{"formula": "the reaction BH3* → BH2* + H* on Rh(211) precovered with 5.6 Cl per nm²", "case": "1.07 nm² cell", "xc": "harmonic transition-state theory on r²SCAN+rVV10//rev-vdW-DF2", "remark": "the same calculation in rev-vdW-DF2 missed its lab check on clean surfaces' barriers; the slab's lower magnetic state isn't used", "log10 of the forward rate constant in s⁻¹ (200 °C)": 10.6, "log10 of the forward rate constant in s⁻¹ (300 °C)": 11.2, "log10 of the forward rate constant in s⁻¹ (400 °C)": 11.5, "log10 of the backward rate constant in s⁻¹ (300 °C, per site at unit coverages)": 6.6}